{"compound": "orthorhombic BaZn(TeO3)Cl2", "space_group": "No. 62", "method": "r2SCAN meta-GGA", "Ba 5p electron count per atom (filled states)": 6.0, "barium 5p band centre (filled states only, valence band top at zero) [eV]": -10.37, "Zn 3d electron count per atom (filled states)": 9.9, "zinc 3d band centre (filled states only, valence band top at zero) [eV]": -4.40, "Te 5s electron count per atom (filled states)": 1.3, "tellurium 5s band centre (filled states only, valence band top at zero) [eV]": -7.84}
{"compound": "Th2TiN4", "space_group": "Cmce", "method": "r2SCAN meta-GGA", "N 2p electron count per atom (filled states)": 4.0, "nitrogen 2p band centre (filled states only, valence band top at zero) [eV]": -2.66}
{"compound": "orthorhombic Y3Al", "space_group": "No. 59", "method": "r2SCAN meta-GGA", "Y 4d electron count per atom (filled states)": 2.1, "band center ε_4d − EF of occupied Y states [eV]": -1.16, "Al 3p electron count per atom (filled states)": 2.4, "band center ε_3p − EF of occupied Al states [eV]": -1.69}
{"compound": "tetragonal TaPd5Zn", "space_group": "No. 123", "method": "r2SCAN meta-GGA", "Ta 5d electron count per atom (filled states)": 3.7, "band center ε_5d − EF of occupied Ta states [eV]": -3.26, "Pd 4d electron count per atom (filled states)": 9.3, "band center ε_4d − EF of occupied Pd states [eV]": -3.08, "Zn 3d electron count per atom (filled states)": 10, "band center ε_3d − EF of occupied Zn states [eV]": -6.91}
{"compound": "cubic LaMn4As12", "space_group": "No. 204", "method": "r2SCAN meta-GGA", "La 5d electron count per atom (filled states)": 2.2, "La 4f electron count per atom (filled states)": 0.2, "band center ε_4f − EF of occupied La states [eV]": -2.04, "Mn 3d electron count per atom (filled states)": 5.6, "band center ε_3d − EF of occupied Mn states [eV]": -3.17, "As 4s electron count per atom (filled states)": 1.7}
{"compound": "monoclinic RbOsOCl4", "space_group": "No. 12", "method": "r²SCAN+rVV10", "Rb 4p electron count per atom (filled states)": 6.0, "rubidium 4p band centre (filled states only, valence band top at zero) [eV]": -9.77, "Os 5d electron count per atom (filled states)": 5.6, "osmium 5d band centre (filled states only, valence band top at zero) [eV]": -4.18, "O 2p electron count per atom (filled states)": 4.7, "oxygen 2p band centre (filled states only, valence band top at zero) [eV]": -4.59}
{"compound": "RbMgPO4·6H2O", "space_group": "Pmn21", "method": "r²SCAN+rVV10", "Rb 4p electron count per atom (filled states)": 6.0, "rubidium 4p band centre (filled states only, valence band top at zero) [eV]": -8.59, "H 1s electron count per atom (filled states)": 0.4, "hydrogen 1s band centre (filled states only, valence band top at zero) [eV]": -6.67, "P 3p electron count per atom (filled states)": 1.1, "phosphorus 3p band centre (filled states only, valence band top at zero) [eV]": -4.25}
{"compound": "monoclinic Sr3La3Zn2RuO12", "space_group": "No. 8", "method": "r2SCAN meta-GGA", "La 5d electron count per atom (filled states)": 1.2, "lanthanum 5d band centre (filled states only, valence band top at zero) [eV]": -2.99, "La 4f electron count per atom (filled states)": 0.2, "lanthanum 4f band centre (filled states only, valence band top at zero) [eV]": -2.15, "Zn 3d electron count per atom (filled states)": 9.9, "zinc 3d band centre (filled states only, valence band top at zero) [eV]": -5.05}
{"compound": "monoclinic Ti5Zn2", "space_group": "No. 12", "method": "r2SCAN meta-GGA", "Ti 3d electron count per atom (filled states)": 3.0, "band center ε_3d − EF of occupied Ti states [eV]": -1.23, "Zn 3d electron count per atom (filled states)": 9.9, "band center ε_3d − EF of occupied Zn states [eV]": -7.26}
{"compound": "RbKAgSb", "space_group": "P21/m", "method": "r²SCAN+rVV10", "Rb 4p electron count per atom (filled states)": 6.0, "rubidium 4p band centre (filled states only, valence band top at zero) [eV]": -11.91, "K 3p electron count per atom (filled states)": 6.0, "potassium 3p band centre (filled states only, valence band top at zero) [eV]": -14.52, "Ag 4d electron count per atom (filled states)": 9.9, "silver 4d band centre (filled states only, valence band top at zero) [eV]": -3.88}
{"compound": "monoclinic Cs5FeO4", "space_group": "No. 14", "method": "r²SCAN+U+rVV10", "Cs 5p electron count per atom (filled states)": 5.9, "cesium 5p band centre (filled states only, valence band top at zero) [eV]": -8.70, "Fe 3d electron count per atom (filled states)": 5.8, "iron 3d band centre (filled states only, valence band top at zero) [eV]": -4.56, "O 2p electron count per atom (filled states)": 5.3, "oxygen 2p band centre (filled states only, valence band top at zero) [eV]": -1.41}
{"compound": "tetragonal Ba2Ag2Au4Al", "space_group": "No. 139", "method": "r2SCAN meta-GGA", "Ba 5p electron count per atom (filled states)": 6.0, "band center ε_5p − EF of occupied Ba states [eV]": -13.92, "Ag 4d electron count per atom (filled states)": 9.9, "band center ε_4d − EF of occupied Ag states [eV]": -4.86, "Au 5d electron count per atom (filled states)": 9.8, "band center ε_5d − EF of occupied Au states [eV]": -4.64}
{"compound": "tetragonal LaPd4Pt2", "space_group": "No. 139", "method": "r2SCAN meta-GGA", "La 5d electron count per atom (filled states)": 2.0, "band center ε_5d − EF of occupied La states [eV]": -3.12, "La 4f electron count per atom (filled states)": 0.2, "band center ε_4f − EF of occupied La states [eV]": -2.33, "Pd 4d electron count per atom (filled states)": 9.3, "band center ε_4d − EF of occupied Pd states [eV]": -2.67}
{"compound": "tetragonal Y3Au2In", "space_group": "No. 123", "method": "r2SCAN meta-GGA", "Y 4d electron count per atom (filled states)": 2.1, "band center ε_4d − EF of occupied Y states [eV]": -2.48, "Au 5d electron count per atom (filled states)": 9.6, "band center ε_5d − EF of occupied Au states [eV]": -5.06, "In 5s electron count per atom (filled states)": 1.2, "band center ε_5s − EF of occupied In states [eV]": -5.84}
{"compound": "tetragonal Na2CdOTe", "space_group": "No. 123", "method": "r2SCAN meta-GGA", "Te 5p electron count per atom (filled states)": 5.2, "tellurium 5p band centre (filled states only, valence band top at zero) [eV]": -1.25}
{"compound": "hexagonal PdAuAl", "space_group": "No. 189", "method": "r2SCAN meta-GGA", "Pd 4d electron count per atom (filled states)": 9.4, "band center ε_4d − EF of occupied Pd states [eV]": -3.45, "Au 5d electron count per atom (filled states)": 9.6, "band center ε_5d − EF of occupied Au states [eV]": -5.22, "Al 3p electron count per atom (filled states)": 2.3, "band center ε_3p − EF of occupied Al states [eV]": -4.23}
{"compound": "tetragonal V2Pt9In", "space_group": "No. 123", "method": "r2SCAN meta-GGA", "V 3d electron count per atom (filled states)": 3.7, "band center ε_3d − EF of occupied V states [eV]": -2.40, "Pt 5d electron count per atom (filled states)": 8.9, "band center ε_5d − EF of occupied Pt states [eV]": -3.71, "In 5s electron count per atom (filled states)": 1.2, "band center ε_5s − EF of occupied In states [eV]": -6.56}
{"compound": "triclinic Bi2S6O21", "space_group": "No. 2", "method": "r2SCAN meta-GGA", "Bi 6s electron count per atom (filled states)": 1.9, "bismuth 6s band centre (filled states only, valence band top at zero) [eV]": -7.88, "Bi 6p electron count per atom (filled states)": 1.1, "bismuth 6p band centre (filled states only, valence band top at zero) [eV]": -5.91, "S 3p electron count per atom (filled states)": 1.3, "sulfur 3p band centre (filled states only, valence band top at zero) [eV]": -6.39}
{"compound": "monoclinic Rb3TlTh2Se6", "space_group": "No. 12", "method": "r²SCAN+rVV10", "Th 5f electron count per atom (filled states)": 0.6, "thorium 5f band centre (filled states only, valence band top at zero) [eV]": -1.56, "Se 4p electron count per atom (filled states)": 4.7, "selenium 4p band centre (filled states only, valence band top at zero) [eV]": -1.99}
{"compound": "Sc6GeTe3Se2", "space_group": "C2/m", "method": "r2SCAN meta-GGA", "Sc 3d electron count per atom (filled states)": 1.9, "band center ε_3d − EF of occupied Sc states [eV]": -2.83, "Ge 4s electron count per atom (filled states)": 1.4, "band center ε_4s − EF of occupied Ge states [eV]": -9.08, "Ge 4p electron count per atom (filled states)": 3.4, "band center ε_4p − EF of occupied Ge states [eV]": -2.50}
{"compound": "monoclinic Ni2RhSb", "space_group": "No. 12", "method": "r2SCAN meta-GGA", "Sb 5p electron count per atom (filled states)": 3.4, "band center ε_5p − EF of occupied Sb states [eV]": -5.25}
{"compound": "tetragonal Ca5PdAu4", "space_group": "No. 123", "method": "r2SCAN meta-GGA", "Pd 4d electron count per atom (filled states)": 9.7, "band center ε_4d − EF of occupied Pd states [eV]": -2.72, "Au 5d electron count per atom (filled states)": 9.8, "band center ε_5d − EF of occupied Au states [eV]": -4.75}
{"compound": "trigonal HgFePuO6", "space_group": "No. 163", "method": "r²SCAN+U", "Hg 5d electron count per atom (filled states)": 9.9, "mercury 5d band centre (filled states only, valence band top at zero) [eV]": -4.89, "Fe 3d electron count per atom (filled states)": 5.6, "iron 3d band centre (filled states only, valence band top at zero) [eV]": -5.67, "Pu 6d electron count per atom (filled states)": 1.6, "plutonium 6d band centre (filled states only, valence band top at zero) [eV]": -3.99}
{"compound": "orthorhombic CaYNi2Al4", "space_group": "No. 38", "method": "r2SCAN meta-GGA", "Y 4d electron count per atom (filled states)": 2.1, "band center ε_4d − EF of occupied Y states [eV]": -2.13, "Ni 3d electron count per atom (filled states)": 8.9, "band center ε_3d − EF of occupied Ni states [eV]": -2.11, "Al 3p electron count per atom (filled states)": 2.5, "band center ε_3p − EF of occupied Al states [eV]": -2.79}
{"compound": "PtIn6Ga2O8", "space_group": "Fm-3m", "method": "r2SCAN meta-GGA", "Ga 4s electron count per atom (filled states)": 0.5, "gallium 4s band centre (filled states only, valence band top at zero) [eV]": -6.72, "Ga 4p electron count per atom (filled states)": 0.8, "gallium 4p band centre (filled states only, valence band top at zero) [eV]": -4.59, "O 2p electron count per atom (filled states)": 4.9, "oxygen 2p band centre (filled states only, valence band top at zero) [eV]": -3.72}
{"compound": "tetragonal SrPdAgAs2", "space_group": "No. 129", "method": "r2SCAN meta-GGA", "As 4p electron count per atom (filled states)": 4.0, "band center ε_4p − EF of occupied As states [eV]": -3.23}
{"compound": "ThCu4Au", "space_group": "F-43m", "method": "r2SCAN meta-GGA", "Au 5d electron count per atom (filled states)": 9.5, "band center ε_5d − EF of occupied Au states [eV]": -5.05}
{"compound": "hexagonal Zr6MnSb2", "space_group": "No. 189", "method": "r2SCAN meta-GGA", "Sb 5p electron count per atom (filled states)": 3.7, "band center ε_5p − EF of occupied Sb states [eV]": -3.58}
{"compound": "monoclinic RbLi2(OH)3", "space_group": "No. 11", "method": "r2SCAN meta-GGA", "Rb 4p electron count per atom (filled states)": 5.9, "rubidium 4p band centre (filled states only, valence band top at zero) [eV]": -8.84, "O 2p electron count per atom (filled states)": 5.3, "oxygen 2p band centre (filled states only, valence band top at zero) [eV]": -1.57, "H 1s electron count per atom (filled states)": 0.3, "hydrogen 1s band centre (filled states only, valence band top at zero) [eV]": -4.48}
{"compound": "L12 VCo3", "method": "r2SCAN meta-GGA", "V 3d electron count per atom (filled states)": 3.9, "band center ε_3d − EF of occupied V states [eV]": -2.85, "Co 3d electron count per atom (filled states)": 7.9, "band center ε_3d − EF of occupied Co states [eV]": -2.40}
{"compound": "tetragonal RuBi4", "space_group": "No. 125", "method": "r²SCAN+rVV10", "Ru 4d electron count per atom (filled states)": 7.6, "band center ε_4d − EF of occupied Ru states [eV]": -2.00, "Bi 6s electron count per atom (filled states)": 1.9, "band center ε_6s − EF of occupied Bi states [eV]": -10.98, "Bi 6p electron count per atom (filled states)": 3.0, "band center ε_6p − EF of occupied Bi states [eV]": -3.12}
{"compound": "cubic V6AuAs", "space_group": "No. 200", "method": "r2SCAN meta-GGA", "V 3d electron count per atom (filled states)": 4.0, "band center ε_3d − EF of occupied V states [eV]": -1.59, "Au 5d electron count per atom (filled states)": 9.4, "band center ε_5d − EF of occupied Au states [eV]": -5.96, "As 4s electron count per atom (filled states)": 1.6, "band center ε_4s − EF of occupied As states [eV]": -12.56}